Formula	Space group	Method	Average volume per atom [Å³/atom]
AgSiTe2	P-1, No. 2	r²SCAN+rVV10	28.6